K3Sc(BO3)2 (No. 164) by r²SCAN => static εr 8.0